{"formula": "BaPdAuGa", "sg": "#160", "case": "on the lattice of BaPdCuGa", "xc": "r²SCAN", "D(E) averaged from about 0.2 eV below to about 0.2 eV above EF [states/eV per atom]": 0.523, "average vF [10⁵ m/s]": 5.934, "Hill shear modulus [GPa]": 24.49, "modulus of elasticity (Hill average) [GPa]": 66.28, "C11 [GPa]": 124.4, "C12 [GPa]": 65.06}
{"formula": "TaNb2WC4", "sg": "#160", "xc": "r2SCAN+rVV10", "D(E) averaged from about 0.2 eV below to about 0.2 eV above EF [states/eV per atom]": 0.335}
{"formula": "Ir2Al3", "sg": "#194", "case": "at 6 GPa", "xc": "HSE06", "D(E) averaged from about 0.2 eV below to about 0.2 eV above EF [states/eV per atom]": 0.221}
{"formula": "HfRhGa", "sg": "#189", "xc": "OFR2", "remark": "doubtful", "D(E) averaged from about 0.2 eV below to about 0.2 eV above EF [states/eV per atom]": 0.586}
{"formula": "Zr4Mo2C3", "sg": "#156", "case": "on the lattice of Ta4Mo2C3", "xc": "GGA-PBEsol", "D(E) averaged from about 0.2 eV below to about 0.2 eV above EF [states/eV per atom]": 0.904}
{"formula": "Li7Al", "sg": "#2", "xc": "MS-B86bl", "D(E) averaged from about 0.2 eV below to about 0.2 eV above EF [states/eV per atom]": 0.363}
{"formula": "Ca2HfNbSe6", "sg": "#123", "xc": "HSE06", "D(E) averaged from about 0.2 eV below to about 0.2 eV above EF [states/eV per atom]": 0.197}
{"formula": "CaYZn2Ga2", "sg": "#164", "case": "+2% biaxial strain in the (0001) plane, other dimensions held", "xc": "r2SCAN-L", "D(E) averaged from about 0.2 eV below to about 0.2 eV above EF [states/eV per atom]": 0.394}